Calculated properties

Q: What does HSE06 give for Ti on Hf's site near the interface of monoclinic HfO2(001) on amorphous SiO2 (0.8 Å into the monoclinic HfO2 from interface 2, at a site bonded to 7 O) (remark: one site in one model; this method missed its lab check)?
A: The isotropic 47Ti hyperfine parameter at the most spin-polarized atom in charge state -1 is 39.7 MHz.

Task: estimate the RPBE//rev-vdW-DF2 result for SiCl3I adsorbed on Si/Ti-terminated Ti5Si3(0001) (remark: the same calculation in rev-vdW-DF2 missed its lab check; the program warned about an electronic state).
Answer: adsorption energy E_ads (negative = bound) -1.11 eV and formation energy referenced to gas-phase HCl, SiH4, HI and H2 -3.73 eV

Q: What does DD-r²SCAN give for Hf-site Ta adjacent to Hf-site Sr (Ta(Hf)–Sr(Hf)) in monoclinic hafnia (lowest-energy configuration for each charge state) (remark: the supercell may bias an open shell's anisotropy; not checked against measurements)?
A: The biaxial strain coefficient of the formation energy, (001) plane, tensile strain positive, charge state q = 0 is -171 meV/% and the dE_f/dε (uniaxial stress ∥ [100], tensile ε > 0, q = 0) is -26 meV/%.

Task: estimate the r²SCAN result for Si-site Sc adjacent to C-site F (Sc(Si)–F(C)) in 4H-silicon carbide (4H polytype, charge 0, C1 but nearly Cs symmetry, atom: the defect's F, with 1 Si and 1 Sc as neighbours).
Answer: on-site force constant along the stiffest axis (all other atoms fixed) 34.7 eV/Å², on-site force constant along the intermediate principal axis (all other atoms fixed) 5.60 eV/Å² and smallest eigenvalue of the on-site force-constant matrix with all other atoms held fixed 2.48 eV/Å²

Q: What does r²SCAN give for one additional C atom incorporated in an amorphous W4N matrix (in one cell, at the highest saddle of the easiest endless path, with nearby atoms W 1.93, W 1.98, W 2.18, W 2.23, W 2.36 Å away, without zero-point energy) (remark: not checked against measurements; for H in metallic glasses such barriers are mostly above the measured ones; a learned potential made the glass)?
A: The permeation activation energy per atom relative to diamond is 1.84 eV and the activation barrier for diffusion is 2.93 eV.

Task: estimate the result of a mean-field microkinetic model on r²SCAN+rVV10//rev-vdW-DF2 (worse than guessing on published processes) for thermal ALD of Ru on Ru(10-11) using Ru(acac)2(CO)2 and Si2H6 (doses: 10 Pa for 2 s then 100 Pa for 10 s, with 5 s purges, acac: acetylacetonate) (remark: this model missed its lab check; the precursor already loosens a ligand as it lands; the model has no sink for the precursor's carbon, so any that stays limits growth; no growth of Ru, with solid SiO2 favoured; that may be false, as this functional puts deposition too far uphill).
Answer: net Ru growth per cycle at 100 °C 0.00 atoms/nm² and net Ru growth per cycle at 200 °C 0.00 atoms/nm²

Task: estimate the r²SCAN with HSE06 band edges result for Ag at an interstitial site (Ag(i)) in anosovite-type tantalum(V) nitride (remark: a lower state may be missing; such peaks were too low in GaN).
Answer: peak photon energy emitted if electron capture by the +3 charge state is radiative 1.52 eV

Task: estimate the DD-PBE0 on HSE06 geometries result for Pt on Si's site in zinc-blende SiGe (space group F-43m) (an ordered alloy, charge +1, spin 1/2, about C3v symmetry, nucleus: Si with 4 Ge at 2.40 Å, 7.8 Å from the atom with the most spin, mean of 3 alike) (remark: sensitive to the k-mesh; the isotropic part lacks core polarization).
Answer: ²⁹Si a_iso -5.45 MHz and b(²⁹Si) (A∥ = a + 2b) -1.66 MHz

Q: What does ωB97M-V/SMD//B3LYP-D4 give for the first intermediate species in the mechanism by which NH2O⁻ splits the Ge–Si linkage of Ge(SiH3)2(OH)–SiH3 (a molecular cluster model of SiGe) in water (3 further explicit waters, etchant at 1 mol/L, associative path; at this point: adduct)?
A: The Wiberg bond index of the Ge–Si bond to the leaving group is 0.96, the intrinsic atomic orbital (IAO) charge on the Ge center is 0.34 e and the leaving Si atom charge (IAO) is 0.43 e.

Q: What does TASK give for a C dangling bond (backed by three Si, a C adatom over a second-layer C) with added OH near the interface of SiO2 on the polar faces of 4H-SiC (d = 0.4 Å into a-SiO2 from interface 1, 4H-SiC(0001) Si face / a-SiO2) (remark: one site in one model; shallow levels aren't counted; a lower structure may be missing; the defect moves or rebonds away from this site; its depth differs with its charge)?
A: The trap charge state in equilibrium with EF at Ev of 4H-SiC is 2 e and the stable charge state at the CBM of 4H-SiC is 0.00 e.

Task: estimate the PBE0-D3(BJ) on r²SCAN+rVV10 geometries result for the reaction In-O + H2 → In-H + H-O of one molecule with one In-O bond in glassy InGaZnO4 (at the bond with the most stable TS found) (remark: barely checked against measurements; a learned potential made the glass; probably about 0.2 eV too low, to judge by coupled cluster on molecules; the search is unsure in glasses with a metal; reducing the cations instead may be far more favourable).
Answer: ΔE‡ relative to the molecule's lowest minimum beside the bond 0.24 eV

Q: What does r²SCAN give for N-site In (In(N)) in divanadium nitride (space group P-31m, #162) (most stable of the symmetry-inequivalent sites) (remark: not checked against measurements)?
A: The heat of solution of indium (references: bulk In, N2) is 9.52 eV.